crystal, space group, case, theory, remark, result
ZnBe3Te4, P-43m, Te on Zn's site, r2SCAN with HSE06 band edges, -, number of singly occupied orbitals in the +2 charge state 0.00; number of singly occupied orbitals in the +1 charge state 1; number of singly occupied orbitals in the 0 charge state 0.00; number of singly occupied orbitals in the -1 charge state 1; number of singly occupied orbitals in the -2 charge state 0.00
ferroelectric orthorhombic zirconia, -, titanium in an interstitial position, r2SCAN with HSE06 band edges, further charges may be stable, number of singly occupied orbitals in the +4 charge state 0.00; number of singly occupied orbitals in the +3 charge state 1; number of singly occupied orbitals in the +2 charge state 2; number of singly occupied orbitals in the +1 charge state 1; number of singly occupied orbitals in the 0 charge state 0.00
ferroelectric lithium niobate, -, substitutional hafnium impurity at the lithium site, r2SCAN with HSE06 band edges, further charges may be stable, number of singly occupied orbitals in the +3 charge state 0.00; number of singly occupied orbitals in the +2 charge state 1
InMg2AgTe4, "I-42m, #121", substitutional aluminum impurity at the magnesium site, r2SCAN+rVV10 with HSE06 band edges, further charges may be stable, number of singly occupied orbitals in the +1 charge state 0.00; number of singly occupied orbitals in the 0 charge state 1
Nb3AgO8, "Ibam, #72", native niobium interstitial, r2SCAN with HSE06 band edges, further charges may be stable, number of singly occupied orbitals in the +5 charge state 0.00; number of singly occupied orbitals in the +4 charge state 1; number of singly occupied orbitals in the +2 charge state 1; number of singly occupied orbitals in the +1 charge state 0.00
wurtzite beryllium oxide, -, substitutional sulfur impurity at the oxygen site, r2SCAN with HSE06 band edges, further charges may be stable, number of singly occupied orbitals in the +4 charge state 0.00; number of singly occupied orbitals in the +3 charge state 1; number of singly occupied orbitals in the +2 charge state 0.00; number of singly occupied orbitals in the +1 charge state 1; number of singly occupied orbitals in the 0 charge state 0.00; number of singly occupied orbitals in the -2 charge state 0.00
dibarium trisilicate, "P21/c, #14", "substitutional nitrogen impurity at the oxygen site, 4e site (0.5, 0.65, 0.71)", r2SCAN with HSE06 band edges, -, number of singly occupied orbitals in the +1 charge state 0.00; number of singly occupied orbitals in the 0 charge state 1; number of singly occupied orbitals in the -1 charge state 0.00
Bi2Sr2O5, "P21/m, #11", "substitutional lead impurity at the bismuth site, 2e site (0.62, 0.25, 0.04)", r2SCAN with HSE06 band edges, further charges may be stable, number of singly occupied orbitals in the 0 charge state 1; number of singly occupied orbitals in the -1 charge state 0.00
C14H10N6S4Zn, "P21212, #18", "substitutional phosphorus impurity at the nitrogen site, Wyckoff 4c, x = 0.05, y = 0.88, z = 0.98", r2SCAN+rVV10 with HSE06 band edges, -, number of singly occupied orbitals in the +2 charge state 0.00; number of singly occupied orbitals in the +1 charge state 1; number of singly occupied orbitals in the 0 charge state 0.00
AlGaZnO4, "Imma, #74", substitutional lithium impurity at the zinc site, r2SCAN with HSE06 band edges, further charges may be stable, number of singly occupied orbitals in the 0 charge state 1; number of singly occupied orbitals in the -1 charge state 0.00
spinel MgY2S4, -, substitutional calcium impurity at the yttrium site, r2SCAN with HSE06 band edges, further charges may be stable, number of singly occupied orbitals in the 0 charge state 1; number of singly occupied orbitals in the -1 charge state 0.00
tetragonal barium titanate, -, substitutional nickel impurity at the titanium site, r2SCAN with HSE06 band edges, "further charges may be stable; By its imaginary polar vibration the perfect crystal would distort at 0 K, and these numbers are for the undistorted form", number of singly occupied orbitals in the 0 charge state 0.00; number of singly occupied orbitals in the -2 charge state 2
In2Ca3Si3O12, "Ia-3d, #230", substitutional fluorine impurity at the oxygen site, r2SCAN with HSE06 band edges, -, number of singly occupied orbitals in the +1 charge state 0.00; number of singly occupied orbitals in the 0 charge state 1; number of singly occupied orbitals in the -1 charge state 0.00
Bi4Au3Y3, "I-43d, #220", antisite yttrium on the gold sublattice, r2SCAN+rVV10 with HSE06 band edges, -, number of singly occupied orbitals in the +2 charge state 0.00; number of singly occupied orbitals in the +1 charge state 1; number of singly occupied orbitals in the 0 charge state 2
ZrPtBa2O6, "Fm-3m, #225", substitutional lanthanum impurity at the barium site, r2SCAN with HSE06 band edges, further charges may be stable, number of singly occupied orbitals in the +1 charge state 0.00; number of singly occupied orbitals in the 0 charge state 1
2H-silicon carbide, "P63mc, #186", substitutional boron impurity at the carbon site, r2SCAN with HSE06 band edges, -, number of singly occupied orbitals in the 0 charge state 1; number of singly occupied orbitals in the -1 charge state 0.00
Mg6SeS5, "C2/m, #12", selenium vacancy, r2SCAN with HSE06 band edges, -, number of singly occupied orbitals in the +2 charge state 0.00; number of singly occupied orbitals in the +1 charge state 1; number of singly occupied orbitals in the 0 charge state 0.00
BeZn3Se4, "P-43m, #215", native selenium interstitial, r2SCAN with HSE06 band edges, -, number of singly occupied orbitals in the +2 charge state 0.00; number of singly occupied orbitals in the +1 charge state 1; number of singly occupied orbitals in the 0 charge state 0.00; number of singly occupied orbitals in the -2 charge state 0.00
HgMg2S3, "Fdd2, #43", antisite magnesium on the mercury sublattice, r2SCAN with HSE06 band edges, -, number of singly occupied orbitals in the +1 charge state 1; number of singly occupied orbitals in the 0 charge state 0.00
magnesium sesquicarbide, "C2/m, #12", "carbon vacancy, at (0, 0, 0), Wyckoff 2a", r2SCAN with HSE06 band edges, further charges may be stable, number of singly occupied orbitals in the +2 charge state 0.00; number of singly occupied orbitals in the +1 charge state 1; number of singly occupied orbitals in the 0 charge state 0.00; number of singly occupied orbitals in the -1 charge state 1; number of singly occupied orbitals in the -2 charge state 0.00
Cd2SO6H2, "C2/c, #15", "substitutional carbon impurity at the oxygen site, 8f (0.11, 0.42, 0.41)", r2SCAN with HSE06 band edges, -, number of singly occupied orbitals in the +2 charge state 0.00; number of singly occupied orbitals in the +1 charge state 1; number of singly occupied orbitals in the 0 charge state 0.00; number of singly occupied orbitals in the -1 charge state 1; number of singly occupied orbitals in the -2 charge state 0.00
ordered Mg0.125Cd0.875O, "P3m1, #156", magnesium vacancy, r2SCAN with HSE06 band edges, further charges may be stable, number of singly occupied orbitals in the +3 charge state 1; number of singly occupied orbitals in the +2 charge state 0.00; number of singly occupied orbitals in the 0 charge state 0.00; number of singly occupied orbitals in the -1 charge state 1; number of singly occupied orbitals in the -2 charge state 0.00
Cd2Cu2Ba2S5, "C2/m, #12", substitutional indium impurity at the cadmium site, r2SCAN with HSE06 band edges, -, number of singly occupied orbitals in the +1 charge state 0.00; number of singly occupied orbitals in the 0 charge state 1; number of singly occupied orbitals in the -1 charge state 0.00
Ba4Sb6O19, "I23, #197", "oxygen vacancy, at (0, 0, 0), Wyckoff 2a", r2SCAN with HSE06 band edges, further charges may be stable, number of singly occupied orbitals in the +2 charge state 0.00; number of singly occupied orbitals in the +1 charge state 1
Nb2Sr4O9, "P63/m, #176", "substitutional fluorine impurity at the oxygen site, 6h site at (0.45, 0.04, 0.25)", r2SCAN with HSE06 band edges, -, number of singly occupied orbitals in the +1 charge state 0.00; number of singly occupied orbitals in the 0 charge state 1; number of singly occupied orbitals in the -1 charge state 0.00
BeGeN2, "Pna21, #33", substitutional chromium impurity at the germanium site, r2SCAN with HSE06 band edges, -, number of singly occupied orbitals in the +2 charge state 0.00; number of singly occupied orbitals in the +1 charge state 1; number of singly occupied orbitals in the 0 charge state 2; number of singly occupied orbitals in the -1 charge state 3; number of singly occupied orbitals in the -2 charge state 4
Li5TaO5, C2/m, "N on O's site, site 2d at 0 0.5 0.5", r2SCAN with HSE06 band edges, -, number of singly occupied orbitals in the +1 charge state 2; number of singly occupied orbitals in the 0 charge state 1; number of singly occupied orbitals in the -1 charge state 0.00
lithium cyanamide, "I4/mmm, #139", substitutional oxygen impurity at the nitrogen site, r2SCAN with HSE06 band edges, -, number of singly occupied orbitals in the +1 charge state 0.00; number of singly occupied orbitals in the 0 charge state 1; number of singly occupied orbitals in the -1 charge state 0.00
scheelite-type calcium molybdate, -, substitutional lithium impurity at the calcium site, r2SCAN with HSE06 band edges, -, number of singly occupied orbitals in the +1 charge state 0.00; number of singly occupied orbitals in the 0 charge state 1; number of singly occupied orbitals in the -1 charge state 0.00
Mg4P6N12S, I-43m, Si on N's site, r2SCAN with HSE06 band edges, -, number of singly occupied orbitals in the +3 charge state 0.00; number of singly occupied orbitals in the +2 charge state 1; number of singly occupied orbitals in the +1 charge state 0.00; number of singly occupied orbitals in the 0 charge state 1; number of singly occupied orbitals in the -1 charge state 0.00
Mg4Te3S, Pmn21, "Li on Mg's site, site 4b at 0.23 0.68 0.0", r2SCAN+rVV10 with HSE06 band edges, further charges may be stable, number of singly occupied orbitals in the 0 charge state 1; number of singly occupied orbitals in the -1 charge state 0.00
B-type scandium oxide, -, "substitutional zirconium impurity at the scandium site, Wyck. 4i, x/a = 0.14, y/b = 0, z/c = 0.49", r2SCAN with HSE06 band edges, further charges may be stable, number of singly occupied orbitals in the +1 charge state 0.00; number of singly occupied orbitals in the 0 charge state 1